Computed values

Au2AgSn (space group Pmmn)
functional: r2SCAN
mean Bader atomic volume of gold: 20.7 Å^3
mean Bader atomic volume of silver: 16.6 Å^3
mean Bader atomic volume of tin: 18.2 Å^3